DFT results

cubic MgHfAuZn (F-43m) | HSE06 hybrid DFT | formation enthalpy -0.37 eV per atom
TiCoAgCu (F-43m) | r2SCAN meta-GGA | formation enthalpy 0.08 eV per atom